Within r2SCAN, the Pd-Pt-Au compound Pd4PtAu3 (I4/mmm, #139) (remark: metallic, and in good metals electrons carry most of the heat) is found to have a Pugh's ratio B/G of 4.05, a longitudinal wave velocity of 3.90 km s⁻¹, a sound velocity vT (shear mode) of 1.68 km s⁻¹, an average speed of sound of 1.90 km s⁻¹, a Debye temperature θD of 225 K and a theoretical minimum κL of 0.64 W m-1 K-1.